CoSi(110) [P2$_{1}$3] with a TaS$_{2}$(0001) [P6$_{3}$/mmc] overlayer by r²SCAN+rVV10 → interfacial work of separation 0.889 J/m2, minimum atom–atom distance between film and substrate 2.17 Å, Φ(TaS$_{2}$) − Φ(CoSi) 1.04 eV
K$_{2}$SO$_{4}$(001) [Pnma] with an AlGaN$_{2}$(100) [Pmc2$_{1}$] [wurtzite (11-20)] overlayer, fit 2 by r²SCAN+rVV10 → interfacial work of separation 0.614 J/m2, minimum atom–atom distance between film and substrate 1.92 Å, interface dipole (ID) 2.18 eV
Al-terminated Ta$_{2}$AlC(0001) (211 MAX structure) with a Pb(111) overlayer by r²SCAN+rVV10 → interfacial work of separation 1.59 J/m2, work of adhesion (capped at twice the metal surface energy) 0.931 J/m2, θ$_{c}$ 0 degrees, interface spacing 2.64 Å
Cu(110) [Fm$\bar{3}$m] with an YPt$_{2}$(110) [Fd$\bar{3}$m] overlayer, fit 3 by r²SCAN+rVV10 → interfacial work of separation 3.18 J/m2, minimum atom–atom distance between film and substrate 2.41 Å, Φ(YPt$_{2}$) − Φ(Cu) -0.0931 eV
Hg$_{2}$GeSe$_{4}$(001) [I$\bar{4}$] with a Sr$_{3}$SnO(100) [Pm$\bar{3}$m] overlayer by r²SCAN+rVV10 (remark: this method failed a lab check: work of separation) → interfacial work of separation 1.82 J/m2
Sr$_{2}$Nb$_{2}$O$_{7}$(010) [Cmc2$_{1}$] with an YSi(010) [Cmcm] overlayer by r²SCAN+rVV10 (remark: this method failed a lab check: work of separation) → interfacial work of separation 1.76 J/m2
P41212 SiO2(101) on Pnma NdBO3(100), fit 2 by r²SCAN+rVV10 → interfacial work of separation 2.85 J/m2, minimum atom–atom distance between film and substrate 1.64 Å, interface dipole (ID) 2.31 eV
Fm-3m Pt(100) on I-4 Zr3Te(110), fit 2 by r²SCAN+rVV10 → interfacial work of separation 6.20 J/m2, minimum atom–atom distance between film and substrate 2.46 Å, Φ(Pt) − Φ(Zr$_{3}$Te) 2.29 eV
Bi$_{2}$GeO$_{5}$(110) [Cmc2$_{1}$] with a NiSi(001) [Pnma] overlayer by r²SCAN+rVV10 (remark: this method failed a lab check: work of separation) → interfacial work of separation 1.94 J/m2
P63/mmc Sm(0001) on Pnma YF3(010) by r²SCAN+rVV10 (remark: this method failed a lab check: work of separation) → interfacial work of separation 0.859 J/m2
TiAl(110) [P4/mmm] with a Ho(10$\bar{1}$0) [P6$_{3}$/mmc] overlayer by r²SCAN+rVV10 → interfacial work of separation 2.34 J/m2, minimum atom–atom distance between film and substrate 2.81 Å, Φ(Ho) − Φ(TiAl) -0.684 eV
ZnTe(110) [F$\bar{4}$3m] with a Ga(111) [Cmce] overlayer by r²SCAN+rVV10 (remark: this method failed a lab check: work of separation) → interfacial work of separation 0.713 J/m2
F-43m AlSb(110) on P-3m1 MgCl2(0001) by r²SCAN+rVV10 → interfacial work of separation 0.134 J/m2, minimum atom–atom distance between film and substrate 3.72 Å, interface dipole (ID) 0.0652 eV
Zr$_{3}$O(10$\bar{1}$1) [R$\bar{3}$c] with a PtSb(10$\bar{1}$0) [P6$_{3}$/mmc] overlayer by r²SCAN+rVV10 → interfacial work of separation 3.14 J/m2, minimum atom–atom distance between film and substrate 2.56 Å, Φ(PtSb) − Φ(Zr$_{3}$O) 1.44 eV
Rb$_{2}$PtS$_{2}$(011) [Immm] with a NbSi$_{2}$(10$\bar{1}$1) [P6$_{2}$22] overlayer by r²SCAN+rVV10 (remark: this method failed a lab check: work of separation) → interfacial work of separation 0.523 J/m2
Pm-3m SrMg(110) on Pm-3m TiRu(110) by r²SCAN+rVV10 → interfacial work of separation 2.25 J/m2, minimum atom–atom distance between film and substrate 2.81 Å, Φ(SrMg) − Φ(TiRu) -1.81 eV